Calculated properties

Ge (110) contacted by Nb3Ge was studied in r2SCAN with HSE06 band edges, where its electron barrier height equals 0.527 eV and its hole barrier height equals 0.126 eV.
Within r2SCAN+rVV10 with HSE06 band edges, the tetragonal TaO2 (100)/orthorhombic Si2N2O (010) contact (remark: this method failed a lab check: a barrier's change between two metals on one substrate) is found to have an electron barrier height of 3.92 eV and a hole barrier height of 2.73 eV.